| Crystal | Space group | System | Method | Theoretical electronic band gap [eV] |
|---|---|---|---|---|
| SnSi6C | Cm, No. 8 | (010) facet, 7.3 Å film | HSE06 | 0.28 |
| Sc6NiGa5 | Cmmm | (010) surface, 13.9 Å film | r2SCAN+rVV10 | 0.00 |